Formula; Symmetry; Method; Remark; Result
NiSi2; Fm-3m; WC; -; "average DOS within approximately ±0.2 eV of the Fermi level 0.297 states/eV per atom; ⟨v_F⟩ 6.587 10⁵ m/s"
ordered La3Zn2Al0.5In0.5; No. 139; AM05; doubtful: it includes the strain energy of another functional's geometry; heat of formation -0.3 eV per atom
ordered In0.4Al0.6P0.4As0.6; No. 160; HSE06; -; calculated energy band gap 1.6 eV
CdZnSe2; Pmc21; r²SCAN; -; minimum optical phonon frequency ω_min at the Γ point (imaginary modes negative) 37.21 cm⁻¹